We ran DD-PBE0 on HSE06 geometries on B on Ga's site next to B on Ga's site in wurtzite GaN in P63mc (charge +1, spin 1/2, about C1 symmetry, nucleus: Ga with 4 N at 1.91 to 2.01 Å, 2.01 Å from the atom with the most spin) (remark: the isotropic part lacks core polarization) and found that its Fermi contact term for ⁶⁹Ga is -85.4 MHz and its ⁶⁹Ga anisotropic hyperfine parameter b (A∥ = a + 2b) is -2.77 MHz.